Calculated properties

[r²SCAN] ScIn2AlN4 (space group C2/m): cell length a = 10.51 angstrom, lattice constant b = 3.175 angstrom, c lattice constant = 5.505 angstrom, volumetric mass density = 6.567 g/cc, average distance from each atom to its closest neighbor = 2.178 angstrom, β (conventional cell) = 100.1 deg
[HSE06+D3(BJ)] NbTe2 (space group R3m): DOS within ~0.2 eV of EF = 0.664 states/eV per atom, mean magnitude of the group velocity on the Fermi surface = 3.548 10⁵ m/s
[PBEsol] Mg2LaAg (space group F-43m): E_f = -0.19 eV atom⁻¹
[LDA] Ga3AlP2N2 (space group Amm2) (remark: doubtful: it includes the strain energy of another functional's geometry): E_f = -0.49 eV atom⁻¹
[PBEsol+U+SOC] Ba2FeTaO6 (space group Fm-3m) (remark: not the ground state): maximum atom-resolved spin moment = 4.366 μB, maximum on-site orbital magnetic moment (absolute value) = 0.017 μB
[r²SCAN] TiPtAuAg (space group I-4m2): volumetric mass density = 14.14 g/cc, average distance from each atom to its closest neighbor = 2.819 angstrom, cell length a = 4.049 angstrom, c lattice constant = 7.847 angstrom, average nearest-neighbor distance at the 12-coordinate Ag site = 2.834 angstrom
[PET-OMAD-S (machine-learned potential)] In2GaAlP4 (space group Pm), [010] axis strained uniaxially by -3%: lowest ω_opt(Γ) (< 0 if imaginary) = 48.29 cm^-1
[G0W0+BSE] KNaBa2Br6 (space group R3), biaxially strained by -1.5% in the (0001) plane: BSE refractive index at 589 nm = 1.743
[r2SCAN+D3(BJ)] Ag2InBSe4 (space group I-4): theoretical Eg = 0.99 eV
[r²SCAN] GaSH (space group P-6m2): volumetric mass density = 4.740 g/cc, average distance from each atom to its closest neighbor = 2.198 angstrom, cell length a = 3.405 angstrom, c lattice constant = 3.585 angstrom, average nearest-neighbor distance at the 3-coordinate Ga site = 1.966 angstrom
[r²SCAN] Ba2CaH6 (space group Fm-3m): volumetric mass density = 3.466 g/cc, average distance from each atom to its closest neighbor = 2.346 angstrom, cell length a = 8.503 angstrom, average nearest-neighbor distance at the 6-coordinate Ca site = 2.157 angstrom
[r²SCAN] Zr4Si2CN (space group P-3m1), -1.5% biaxial strain in the (0001) plane: atomic volume = 15.6 Å³/atom